Simulation summary

ordered In0.75Ga0.25As0.75Sb0.25 [No. 6], -0.75% uniaxial strain along [001] by SOGGA11 (remark: without LO-TO splitting) -> ω_max(Γ) 242 cm-1
PtAu2 [No. 63] by EAM (force field) -> volume per atom 16.3 Å^3/atom
AgGaSeTe [Cc] by hybrid DFT (HSE06) -> a-axis length 8.775 angstrom, lattice parameter b 8.779 angstrom, unit cell dimension c 7.173 angstrom, mass per unit volume 5.714 g/cm³, mean distance to the closest neighbouring atom 2.545 angstrom, conventional-cell β 126.1 deg
ordered In0.8Al0.2P0.2As0.8 [No. 44], +3% uniaxial strain along [100] by PET-OMAD-S (machine-learned potential) -> minimum optical phonon frequency ω_min at the Γ point (imaginary modes negative) 44.21 cm-1
LuTaN2O [No. 46] by DFT (r2SCAN) -> reciprocal of the direction-averaged inverse hole effective mass 1.332 mₑ
MnS2 [R-3m], +3.6% biaxial strain in the (0001) plane by hybrid DFT (HSE06) -> magnetic moment per atom 1.00 Bohr magnetons per atom
Hf2CSb [No. 194] by AM05 -> calculated energy band gap 0.00 eV
ordered In0.8Ga0.2P [No. 82] by DFT-LDA -> vt (polycrystal) 2.806 km/s, Debye temperature ΘD from the average sound velocity 323.9 K